Calculated properties

Within hybrid DFT (HSE06), interstitial Bi in BiTaO4 [Pnna] is found to have a transition level (5+/4+) above E$_v$ of 0.67 eV, a transition level (5+/4+) below E$_c$ of 3.79 eV, a transition level (4+/3+) above E$_v$ of 0.74 eV, a transition level (4+/3+) below E$_c$ of 3.71 eV, a transition level (3+/+) above E$_v$ of 3.02 eV and a transition level (3+/+) below E$_c$ of 1.43 eV. Interstitial H in AgZnPO4 [P21/c] was studied in DD-RSH-CAM, where its transition level (+/-) above E$_v$ equals 4.63 eV and its transition level (+/-) below E$_c$ equals 1.38 eV. An iron-for-indium substitution in monoclinic AlInTe$_3$ [Cc, no. 9] was studied in r²SCAN+rVV10 with HSE06 band edges, where its acceptor ionization energy (0/-) equals 0.62 eV and its acceptor level (0/-) below E$_c$ equals 0.98 eV. Within r²SCAN+rVV10 with HSE06 band edges, a magnesium-for-indium substitution in rhombohedral InCdPSe [R3m, no. 160] is found to have an acceptor ionization energy (0/-) of 0.05 eV and an acceptor level (0/-) below E$_c$ of 1.31 eV. The oxygen–nitrogen complex (O$_{N}$–N$_{O}$) in orthorhombic disilicon dinitride oxide [Cmc2$_1$, no. 36] was studied in PBE0, where its donor level (+/0) above E$_v$ equals 1.51 eV and its transition level (0/2-) above E$_v$ equals 5.42 eV. Within hybrid DFT (HSE06), a missing iodine atom in orthorhombic Ra$_2$B$_5$O$_9$I [Pnn2, no. 34] (2b (0, 0.5, -0.13)) is found to have a donor level (+/0) above E$_v$ of 3.58 eV, a donor ionization energy (+/0) of 1.77 eV, an acceptor ionization energy (0/-) of 5.08 eV and an acceptor level (0/-) below E$_c$ of 0.27 eV. Within DFT (r2SCAN), the gallium–aluminum complex (Ga$_{Sn}$–Al$_{Sn}$) in rutile tin dioxide (remark: the host may rearrange around Al_Sn–Ga_Sn(+1); a lower state of Al_Sn–Ga_Sn(+1) may be missing) is found to have a transition level (+/-) above E$_v$ of -0.10 eV. Within hybrid DFT (HSE06), the titanium–sulfur complex (Ti$_{Hf}$–S$_{O}$) in monoclinic hafnium oxide [P2$_1$/c, no. 14] (remark: S_O–Ti_Hf(+6) may not be converged; the host may rearrange around S_O–Ti_Hf(+6)) is found to have a transition level (6+/4+) above E$_v$ of 0.80 eV and a transition level (6+/4+) below E$_c$ of 4.89 eV. Within r²SCAN with HSE06 band edges, a missing tin atom in trigonal SnBiSbO$_6$ [P-31c, no. 163] (remark: further charges may be stable) is found to have a transition level (3-/4-) above E$_v$ of 0.98 eV and a transition level (3-/4-) below E$_c$ of 2.46 eV. Within hybrid DFT (HSE06), the calcium self-interstitial in orthorhombic Ca$_2$SiSe$_4$ [Pnma, no. 62] (remark: further charges may be stable) is found to have a transition level (2+/0) above E$_v$ of 2.56 eV and a transition level (2+/0) below E$_c$ of 0.90 eV. A missing boron atom in h-boron nitride was studied in r²SCAN+rVV10 with HSE06 band edges (remark: The perfect crystal gains by a distortion that a defect or a carrier set off in another calculation, so it is probably unstable at 0 K, and these numbers are for the undistorted form), where its double acceptor level (-/2-) above E$_v$ equals 4.42 eV and its double acceptor level (-/2-) below E$_c$ equals 0.45 eV. Within DD-RSH-CAM, interstitial H in Bi6WO12 [R-3] is found to have a donor level (+/0) above E$_v$ of 3.16 eV, a donor ionization energy (+/0) of 0.67 eV, an acceptor ionization energy (0/-) of 3.61 eV and an acceptor level (0/-) below E$_c$ of 0.23 eV. Within DD-RSH-CAM, a silicon-for-aluminum substitution in rhombohedral Al$_3$Ba$_3$As$_5$ [R-3c, no. 167] (crystallographic site 36f, atomic coordinates (0.03, 0.48, 0.05)) (remark: further charges may be stable) is found to have a transition level (+/-) above E$_v$ of 1.55 eV and a transition level (+/-) below E$_c$ of 0.55 eV. Within r²SCAN with HSE06 band edges, a nitrogen-for-oxygen substitution in tetragonal HZO [P-4m2, no. 115] (Wyckoff site 2g, x = 0, y = 0.5, z = 0.7) (remark: further charges may be stable) is found to have a transition level (3+/+) above E$_v$ of 1.86 eV, a transition level (3+/+) below E$_c$ of 4.09 eV, a transition level (+/-) above E$_v$ of 2.29 eV and a transition level (+/-) below E$_c$ of 3.67 eV. Within DD-RSH-CAM, N on Si's site in Sr3SiO [Pnma] is found to have a donor level (+/0) above E$_v$ of 0.36 eV and a donor ionization energy (+/0) of 0.29 eV. Interstitial hydrogen in monoclinic Hf$_3$Ba$_2$O$_8$ [C2/m, no. 12] was studied in hybrid DFT (HSE06), where its transition level (+/-) above E$_v$ equals 3.90 eV and its transition level (+/-) below E$_c$ equals 1.80 eV. Interstitial hydrogen in trigonal ZnMg$_2$P$_2$ [P3m1, no. 156] was studied in hybrid DFT (HSE06), where its transition level (+/-) above E$_v$ equals 1.09 eV and its transition level (+/-) below E$_c$ equals 0.56 eV. Within r²SCAN with HSE06 band edges, a missing calcium atom in monoclinic Ga$_2$Ca$_3$P$_4$ [C2/c, no. 15] (crystallographic site 8f, atomic coordinates (0.12, 0.37, 0.98)) is found to have an acceptor ionization energy (0/-) of 0.01 eV, an acceptor level (0/-) below E$_c$ of 1.67 eV, a double acceptor level (-/2-) above E$_v$ of 0.06 eV and a double acceptor level (-/2-) below E$_c$ of 1.63 eV. A fluorine-for-sulfur substitution in tetragonal Sn$_2$ZnCdCu$_4$S$_8$ [P-42m, no. 111] (Wyckoff 4n, x = 0.26, y = 0.26, z = 0.14) was studied in hybrid DFT (HSE06), where its transition level (+/-) above E$_v$ equals 0.83 eV and its transition level (+/-) below E$_c$ equals 0.31 eV. Within DFT (r2SCAN), the hydrogen–fluorine complex (H$_{i}$–F$_{O}$) in α-quartz germanium dioxide [P3$_1$21, no. 152] is found to have a transition level (2+/0) above E$_v$ of 2.51 eV. A silicon-for-phosphorus substitution in triclinic BaP$_8$ [P-1, no. 2] (2i position, fractional coordinates 0.1, 0.73, 0.96) was studied in r²SCAN with HSE06 band edges, where its donor level (+/0) above E$_v$ equals 0.37 eV, its donor ionization energy (+/0) equals 1.08 eV, its acceptor ionization energy (0/-) equals 0.49 eV and its acceptor level (0/-) below E$_c$ equals 0.95 eV. A niobium-for-silicon substitution in monoclinic CdSiAsP [Cc, no. 9] was studied in DD-RSH-CAM, where its donor level (+/0) above E$_v$ equals 0.48 eV, its donor ionization energy (+/0) equals 1.35 eV, its acceptor ionization energy (0/-) equals 1.29 eV and its acceptor level (0/-) below E$_c$ equals 0.55 eV. Ga vacancy in CuMg2GaSe4 [I-42m] was studied in hybrid DFT (HSE06) (remark: further charges may be stable), where its double donor level (2+/+) above E$_v$ equals 0.16 eV, its double donor level (2+/+) below E$_c$ equals 2.06 eV, its transition level (+/-) above E$_v$ equals 0.76 eV, its transition level (+/-) below E$_c$ equals 1.45 eV, its double acceptor level (-/2-) above E$_v$ equals 1.25 eV and its double acceptor level (-/2-) below E$_c$ equals 0.96 eV. O on Sb's site in CdGaSbSe [R3m] was studied in hybrid DFT (HSE06), where its transition level (+/-) above E$_v$ equals 0.85 eV and its transition level (+/-) below E$_c$ equals 0.12 eV.